Simulation summary

[r²SCANh] As32B32Ni (space group P-43m): heat of formation = -0.08 eV atom⁻¹
[DFT (r2SCAN)] As2Mn6NbRu (space group P4mm): heat of formation = -0.29 eV atom⁻¹
[DFT (r2SCAN)] Sc2InSe (space group P63/mmc): heat of formation = -1.13 eV atom⁻¹
[DFT (r2SCAN)] Ti2GaAl (space group P4/mmm): heat of formation = -0.49 eV atom⁻¹
[DFT (r2SCAN)] Ru3Ir (space group Pm-3m): heat of formation = 0.03 eV atom⁻¹
[DFT (r2SCAN)] Na3MnO4 (space group Pmn21): heat of formation = -1.87 eV atom⁻¹
[DFT (r2SCAN)] BHgLiO3 (space group P-6): heat of formation = -1.79 eV atom⁻¹
[r²SCAN+rVV10] In2SnTe (space group I-42d): heat of formation = -0.20 eV atom⁻¹
[r²SCAN+U] SrMn4(PO4)6 (space group P21): heat of formation = -2.30 eV atom⁻¹
[HSE06+D3] Cd2ZnBeTe4 (space group I-42m): heat of formation = -0.45 eV atom⁻¹
[rev-vdW-DF2] ordered W0.5Mo0.5S2 (space group Amm2): heat of formation = -0.93 eV atom⁻¹
[r²SCAN+rVV10] AgCdLiS4Si (space group I-4): heat of formation = -0.83 eV atom⁻¹
[r²SCAN+rVV10] Ca2Te3Tl2 (space group R-3m): heat of formation = -1.22 eV atom⁻¹
[r²SCAN+rVV10] AlGe2Se (space group P-3m1): heat of formation = -0.42 eV atom⁻¹
[r²SCAN+rVV10] Al2Te2Se (space group Cmc21): heat of formation = -0.64 eV atom⁻¹
[DFT (r2SCAN)] B2 GaNi: heat of formation = -0.35 eV atom⁻¹; vs measured: formation enthalpy -91 kJ/mol, or -0.47 eV/atom (B2)
[r²SCAN+U] MoO6Y2 (space group C2): heat of formation = -3.13 eV atom⁻¹
[hybrid DFT (HSE06)] Sc13NbGe7Se7 (space group R3): heat of formation = -1.30 eV atom⁻¹
[DFT (r2SCAN)] Ti2W3N5 (space group Ama2): heat of formation = -1.05 eV atom⁻¹
[DFT (r2SCAN)] N2Ti3 (space group Pbcn): heat of formation = -1.36 eV atom⁻¹
[DFT (r2SCAN)] NiPtW (space group Ama2): heat of formation = -0.21 eV atom⁻¹
[r²SCAN+U+rVV10] Cu3O4 (space group Cmmm): heat of formation = -0.51 eV atom⁻¹
[DFT (r2SCAN)] P32PtSi8Sn8Zn15 (space group P-4): heat of formation = -0.32 eV atom⁻¹
[DFT (r2SCAN)] AlCo2Nb (space group I4/mmm): heat of formation = -0.40 eV atom⁻¹
[r²SCANh] Ga15MnO48Y16 (space group Pm): heat of formation = -3.02 eV atom⁻¹
[DFT-PBEsol] Ir3Si (space group I4/mcm): heat of formation = -0.41 eV atom⁻¹; vs measured: formation enthalpy -36.7 kcal/mol (298 K)
[DFT-PBEsol] CrGe6Sn6Te13 (space group P1): heat of formation = -0.14 eV atom⁻¹
[hybrid DFT (HSE06)] As4In2SnZn (space group I-42m): heat of formation = -0.29 eV atom⁻¹
[r²SCAN+rVV10] CTi2Tl2 (space group P-3m1): heat of formation = -0.43 eV atom⁻¹
[DFT (r2SCAN)] hexagonal Mn5Si3: heat of formation = -0.38 eV atom⁻¹; vs measured: formation enthalpy -242 kJ/mol, or -0.313 eV/atom (298 K)
[DFT (r2SCAN)] Al2GeNi4Zn (space group I4/mmm): heat of formation = -0.43 eV atom⁻¹
[HSEsol] AlBiO6Te (space group P-31c): heat of formation = -1.77 eV atom⁻¹